{"formula": "K3AuSe2", "sg": "R-3c", "case": "electrons", "xc": "r2SCAN with spin–orbit coupling", "Seebeck coefficient at 300 K (doping 1e+18 per cm³) [μV/K]": -420, "Seebeck coefficient at 300 K (doping 1e+19 per cm³) [μV/K]": -228, "Seebeck coefficient at 300 K (doping 1e+20 per cm³) [μV/K]": -76}